Simulation summary

titanium disilicide (Fddd), randomly distributed substitutional Rh on Ti sites, defect-to-lattice-site ratio 11.9:100, corresponding to 36% of the titanium positions | DFT (PBEsol) | minimum Rh–Rh nearest-neighbor distance 3.04 Å | smallest separation between any rhodium atom and its nearest titanium neighbour 2.96 Å | smallest separation between any rhodium atom and its nearest silicon neighbour 2.37 Å | minimum Ti–Ti nearest-neighbor distance 3.08 Å | smallest separation between any titanium atom and its nearest silicon neighbour 2.48 Å | minimum Si–Si nearest-neighbor distance 2.41 Å